monoclinic SrMgZn₃O₅ [Cm] by rigid-ion Morse (force field) (remark: doubtful: the cell and its end members may not have kept one structure) → ΔH_mix relative to SrMg₄O₅ (C2/m) and SrZn₄O₅ (C2/m) -4.503 meV/atom